The (100) surface of NaGeNO (Pca21) (11.2 Å film) was studied in DFT (PBE), where its E_vac − E_CBM equals 3.25 eV.
A (001) film of HfO2 (about 8 Å thick, with Se for the outermost O) was studied in DFT (PBEsol), where its E_vac − E_CBM equals 4.87 eV.
Within HSE06@PBE, Al on the B site in a sheet of BN (1 in 16) (remark: doubtful) is found to have an E_vac − E_CBM of 1.72 eV.
A (100) slab of LaKC2O6 (Pmn2_1, no. 31) (7.7 Å film) was studied in PBE+D3(BJ), where its E_vac − E_CBM equals 2.37 eV.
A (010) slab of SnGe4Si (Imm2, no. 44) (8.2 Å film, hydrogen-capped) was studied in DFT (PBE), where its E_vac − E_CBM equals 3.55 eV.
The (11-20) surface of Hg2SeTe (P3m1) (6.9 Å film) was studied in DFT (PBE), where its E_vac − E_CBM equals 4.40 eV.
An ultrathin sheet of SiSSe (P3m1, no. 156) (1 layer) was studied in r2SCAN+D3(BJ) (remark: doubtful), where its E_vac − E_CBM equals 5.22 eV.
A sheet of BiSb3Se3STe2 was studied in DFT (PBE) (remark: doubtful), where its E_vac − E_CBM equals 4.90 eV.